monoclinic Y6IrS5 [C2/m, monoclinic]; r2SCAN; phonon-limited resistivity at 300 K along the most conductive direction (r2SCAN) 104.70 uOhm cm
KGd2CuS4 [Cmcm]; HSE06 (remark: without scattering by spins); lattice thermal conductivity along the a axis at 300 K from the Boltzmann transport equation with HSE06 3.66 W/m-K; lattice thermal conductivity along the b axis at 300 K from the Boltzmann transport equation with HSE06 1.79 W/m-K; lattice part of the thermal conductivity parallel to c at 300 K (Boltzmann transport theory, HSE06 hybrid DFT) 2.09 W/m-K; HSE06-BTE average κ_lat at 300 K with no isotope scattering 2.53 W/m-K; lattice thermal conductivity along the most conductive direction at 300 K from the Boltzmann transport equation with HSE06 3.66 W/m-K
rhombohedral SrNi4O8 [R-3m, rhombohedral]; harmonic phonons (r²SCAN+U, with PBEsol+U's Born charges); lowest q = 0 optical phonon wavenumber at the r2SCAN+U level (negative for an unstable mode) 93 1/cm; highest Γ-point phonon frequency without LO-TO splitting (r2SCAN+U) 653 1/cm; lowest phonon frequency at cell-doubling wave vectors (r2SCAN+U, negative if imaginary) 46 1/cm; largest imaginary phonon frequency (r2SCAN+U, reported as negative, 0 if none) 0 1/cm; highest r2SCAN+U phonon frequency 672 1/cm; average vibrational frequency from r2SCAN with a Hubbard U correction 417 1/cm
monoclinic Mn(SeO3)2 [P21/c, monoclinic]; r2SCAN; volume per atom 14 Å^3/atom